First-principles data

## beta-Si3N4 in P63/m, P on N's site, charge -1, spin 1/2, on the N site with 3 Si at a mean 1.74 Å, about C1 symmetry, nucleus: N with 3 Si at 1.70 to 1.76 Å, 1.76 Å from the atom with the most spin
HSE06 results
remark: this charge is never the stable one
¹⁴N isotropic hyperfine coupling constant: 48.4 MHz
¹⁴N anisotropic hyperfine constant b (A∥ = a + 2b): 1.63 MHz
¹⁴N quadrupole coupling constant e²qQ/h: -2.31 MHz
asymmetry parameter of the electric-field-gradient (EFG) tensor: 0.57
N↑ − N↓ in the atom's Voronoi cell: 0.055 electrons
s-orbital spin population in the atom's PAW sphere: 0.015 electrons